HISS gives the (100) surface of BaCuPS4 (I-4) (6.8 Å film) an ionization potential of 6.4 eV.

r²SCAN gives the (11-20) face of Ga3Al2N3P2 (No. 160) (5.1 Å film) an ionization potential of 5.3 eV.